DFT results

At the PBEsol level, AlB2-type MgB2 shows a theoretical density of 2.682 g/cc, a mean nearest-neighbor separation of 2.008 Å, an a-axis lattice constant of 3.063 Å, a c lattice constant of 3.500 Å and a mean Mg-site bond distance (CN = 12) of 2.488 Å. As measured, it has a density of 2.62 g/cm³ (theoretical (X-ray) density) and a = 3.086, c = 3.521 Å (hexagonal). According to PBEsol, Al2GaLuO6 (Cm, monoclinic) has a theoretical density of 5.849 g/cc, a mean nearest-neighbor separation of 1.832 Å, an a-axis lattice constant of 12.49 Å, a b of 3.125 Å, a c lattice constant of 5.877 Å and a lattice angle β of the conventional cell of 102.3 °. At the PBEsol level, AlLaO3 (Imma, orthorhombic) shows a theoretical density of 6.559 g/cc, a mean nearest-neighbor separation of 2.012 Å, an a-axis lattice constant of 5.345 Å, a b of 7.548 Å, a c lattice constant of 5.369 Å and a shortest interatomic distance involving Al of 1.902 Å. Measurements on AlLaO3 (rhombohedral perovskite, R-3c) find a density of 6.51 g/cm³. At the PBE level, Hf3Ti3N8 (Imm2, orthorhombic) shows a theoretical density of 7.658 g/cc, a mean nearest-neighbor separation of 2.001 Å, an a-axis lattice constant of 6.126 Å, a b of 6.336 Å, a c lattice constant of 8.839 Å and an average distance from the Ti site to its first coordination shell of 2.080 Å. At the PBE level, V3HfO8 (Immm, orthorhombic) shows a theoretical density of 5.962 g/cc, a mean nearest-neighbor separation of 1.945 Å, an a-axis lattice constant of 5.927 Å, a b of 6.526 Å, a c lattice constant of 6.615 Å and a mean V-site bond distance (CN = 6) of 1.946 Å. At the PBEsol level, Hf2SiNb2N5 (Immm, orthorhombic) shows a theoretical density of 10.25 g/cc, a mean nearest-neighbor separation of 2.113 Å, an a-axis lattice constant of 2.965 Å, a b of 4.382 Å, a c lattice constant of 15.98 Å and a mean Si-site bond distance (CN = 6) of 2.035 Å. At the rev-vdW-DF2 level, InB2N3 (Fmm2, orthorhombic) shows a theoretical density of 4.027 g/cc, a mean nearest-neighbor separation of 1.534 Å, an a-axis lattice constant of 2.725 Å, a b of 6.985 Å, a c lattice constant of 15.47 Å and a mean In-site bond distance (CN = 3) of 2.012 Å. At the PBEsol level, bcc Fe (uniaxial strain ∥ [110]: +0.75%) shows a theoretical density of 8.398 g/cc, a mean nearest-neighbor separation of 2.423 Å, a min. Fe–1NN distance of 2.423 Å, a longest Fe bond length in the first coordination shell of 2.436 Å and a mean lateral strain ε_lat of -0.211 %. When unstrained Fe (α, Im-3m) is measured, the density is 7.87 g/cm³. At the PBE level, alpha′-FeCo (uniaxial strain ∥ [110]: -3%) shows a theoretical density of 8.403 g/cc, a mean nearest-neighbor separation of 2.431 Å, a min. Fe–1NN distance of 2.431 Å, a longest Fe bond length in the first coordination shell of 2.474 Å and a mean lateral strain ε_lat of 0.964 %. Experimentally, unstrained FeCo (wairauite, Pm-3m) has a density of 8.23 g/cm³ (calculated from X-ray cell). At the PBE level, Ti3TaO8 (C222, orthorhombic) shows a theoretical density of 5.163 g/cc, a mean nearest-neighbor separation of 1.972 Å, an a-axis lattice constant of 5.473 Å, a b of 9.713 Å, a c lattice constant of 5.475 Å and a mean Ta-site bond distance (CN = 6) of 1.994 Å. At the r²SCAN level, Ga6N5As (Cm, monoclinic) shows a theoretical density of 6.027 g/cc, a mean nearest-neighbor separation of 1.992 Å, an a-axis lattice constant of 12.29 Å, a b of 3.314 Å, a c lattice constant of 7.920 Å and a lattice angle β of the conventional cell of 105.8 °. According to PBEsol, layered hexagonal ScN has a theoretical density of 3.728 g/cc, a mean nearest-neighbor separation of 2.131 Å, an a-axis lattice constant of 3.690 Å, a c lattice constant of 4.453 Å and a mean Sc-site bond distance (CN = 4) of 2.155 Å. Experimentally, ScN (B1, Fm-3m) has a density of 4.21 g/cm³. According to PBEsol, B4AlNSb4 (R3m) has a theoretical density of 5.685 g/cc, a mean nearest-neighbor separation of 2.089 Å, an a-axis lattice constant of 3.606 Å, a c lattice constant of 44.47 Å and an average distance from the Sb site to its first coordination shell of 2.244 Å. At the PBE+D3(BJ) level, WVS2Se2 (P3m1, trigonal) shows a theoretical density of 6.931 g/cc, a mean nearest-neighbor separation of 2.417 Å, an a-axis lattice constant of 3.214 Å, a c lattice constant of 12.24 Å and a mean V-site bond distance (CN = 6) of 2.410 Å. According to LDA, cubic ZrBaO3 (Pm-3m, cubic) has a theoretical density of 6.410 g/cc, a mean nearest-neighbor separation of 2.249 Å, an a-axis lattice constant of 4.153 Å and an average distance from the Ba site to its first coordination shell of 2.937 Å. Measurements on it find a density of 6.23 g/cm³ (cubic perovskite, theoretical density) and a = 4.192 Å (cubic perovskite). According to PBEsol, B2 ErZn (Pm-3m) (-2% uniaxial strain along [110]) has a theoretical density of 9.064 g/cc, a mean nearest-neighbor separation of 3.007 Å, a min. Er–1NN distance of 3.007 Å, a longest Er bond length in the first coordination shell of 3.044 Å and a mean lateral strain ε_lat of 0.448 %. According to PBE, BiGaZn6 (R-3m, rhombohedral) has a theoretical density of 7.488 g/cc, a mean nearest-neighbor separation of 2.697 Å, an a-axis lattice constant of 4.325 Å, a c lattice constant of 27.55 Å and an average distance from the Zn site to its first coordination shell of 2.897 Å. According to r²SCAN, In2O3 (Fdd2, orthorhombic) has a theoretical density of 7.502 g/cc, a mean nearest-neighbor separation of 2.118 Å, an a-axis lattice constant of 10.35 Å, a b of 14.99 Å, a c lattice constant of 3.168 Å and a mean In-site bond distance (CN = 4) of 2.170 Å. As measured, In2O3 (bcc, Ia-3) has a density of 7.18 g/cm³. According to PBE, BiCuAg2 (Pmm2, orthorhombic) has a theoretical density of 10.21 g/cc, a mean nearest-neighbor separation of 2.853 Å, an a-axis lattice constant of 4.613 Å, a b of 6.043 Å, a c lattice constant of 5.698 Å and a mean Bi-site bond distance (CN = 12) of 3.120 Å. According to r2SCAN+rVV10, NbSiCSn (R3m) has a theoretical density of 6.269 g/cc, a mean nearest-neighbor separation of 2.151 Å, an a-axis lattice constant of 3.151 Å, a c lattice constant of 46.54 Å and an average distance from the Nb site to its first coordination shell of 2.702 Å. At the PBE level, TiMnO3-I shows a theoretical density of 4.568 g/cc, a mean nearest-neighbor separation of 1.934 Å, an a-axis lattice constant of 5.161 Å, a c lattice constant of 14.26 Å and a mean Ti-site bond distance (CN = 6) of 2.005 Å. Measurements on it find a density of 4.54 g/cm³ (298 K) and a = 5.137 Å (ilmenite, 298 K). According to r²SCAN, double perovskite MoCoBa2O6 (-2% isotropic strain within the (001) plane) (remark: doubtful: the cells may differ in a second way, such as a distortion that only some of them made, so their differences needn't come from the stated change) has a theoretical density of 6.677 g/cc, a mean nearest-neighbor separation of 2.111 Å, a min. Mo–1NN distance of 1.923 Å, a longest Mo bond length in the first coordination shell of 1.939 Å and an out-of-plane strain normal to (001) of 4.079 %. According to PBE, MnCoPd3Cu3 (Pmm2) has a theoretical density of 9.538 g/cc, a mean nearest-neighbor separation of 2.623 Å, an a-axis lattice constant of 3.643 Å, a b of 3.843 Å, a c lattice constant of 7.756 Å and a mean Cu-site bond distance (CN = 12) of 2.672 Å. According to PBEsol, chalcopyrite CdGeAs2 (I-42d) has a theoretical density of 5.546 g/cc, a mean nearest-neighbor separation of 2.494 Å, an a-axis lattice constant of 5.952 Å, a c lattice constant of 11.32 Å and a mean Ge-site bond distance (CN = 4) of 2.450 Å. In experiments on it, the density is 5.6 g/cm³ (chalcopyrite, pycnometric) and a = 5.943, c = 11.217 Å (tetragonal). According to PBEsol, SnHfO4 (P21212, orthorhombic) (remark: doubtful: the cells may differ in a second way, such as a distortion that only some of them made, so their differences needn't come from the stated change) has a theoretical density of 8.314 g/cc, a mean nearest-neighbor separation of 2.034 Å, an a-axis lattice constant of 4.875 Å, a b of 5.189 Å, a c lattice constant of 5.704 Å and a mean Sn-site bond distance (CN = 7) of 2.248 Å. According to PBEsol, Rb4GeS4 (P-43m) (-4.5% biaxial strain in the (001) plane) has a theoretical density of 3.399 g/cc, a mean nearest-neighbor separation of 2.666 Å, a min. Ge–1NN distance of 2.233 Å, a longest Ge bond length in the first coordination shell of 2.233 Å and an out-of-plane strain normal to (001) of 2.863 %. According to PBEsol, SiO2 (I41/amd) has a theoretical density of 3.850 g/cc, a mean nearest-neighbor separation of 1.763 Å, an a-axis lattice constant of 3.503 Å, a c lattice constant of 8.449 Å and a shortest interatomic distance involving Si of 1.763 Å. Experimentally, SiO2 (amorphous, fused quartz glass) has a density of 2.2 g/cm³ (293 K). At the PBE level, Bi2Mg2Sr (P-3m1, trigonal) shows a theoretical density of 5.633 g/cc, a mean nearest-neighbor separation of 3.064 Å, an a-axis lattice constant of 4.850 Å, a c lattice constant of 8.021 Å and a mean Sr-site bond distance (CN = 6) of 3.458 Å. According to PBEsol, InFe2O4 (R-3m, rhombohedral) (AFM stacking of FM (10-10) layers) has a theoretical density of 5.928 g/cc and a mean nearest-neighbor separation of 1.966 Å. At the PBE level, Ca2Hg2CS (P-6) shows a theoretical density of 6.782 g/cc, a mean nearest-neighbor separation of 2.791 Å, an a-axis lattice constant of 7.531 Å, a c lattice constant of 7.858 Å and a mean S-site bond distance (CN = 9) of 3.027 Å. According to PBE, Ga2O2Se (I4/mmm, tetragonal) has a theoretical density of 5.967 g/cc, a mean nearest-neighbor separation of 2.234 Å, an a-axis lattice constant of 3.577 Å, a c lattice constant of 10.89 Å and a mean Ga-site bond distance (CN = 4) of 2.018 Å. At the PBE level, hcp Cd (P63/mmc, hexagonal) shows a theoretical density of 8.165 g/cc, an a-axis lattice constant of 3.016 Å, a c lattice constant of 5.803 Å and a mean Cd-site bond distance (CN = 12) of 3.200 Å. When Cd (P63/mmc) is measured, the density is 8.65 g/cm³ (distorted hexagonal) and a = 2.98, c = 5.62 Å (hcp, 298 K).